Computed values

r2SCAN gives YCo2Ga3 [Cmcm, No. 63] a volume per atom of 15.6 Å³/atom.